First-principles data

RPBE ΔSCF on r2SCAN+rVV10 geometries run on adsorbate-free Ni (111) facet, surface Ni atom (bonded to 9 Ni, and to C and Co of the adsorbate; 0.1 Å above the adsorbate-free surface's top heavy atom) beside the adsorbed product of the step CoCp(CO)2 → Co(C5H5)(CO)* + CO*, coverage 1.20 per nm² (remark: its lab check passed, but had no case like this; the product may have lower forms; about the mean of a spin-split line) finished: Ni 2p3/2 CLS relative to the substrate component = 0.10 eV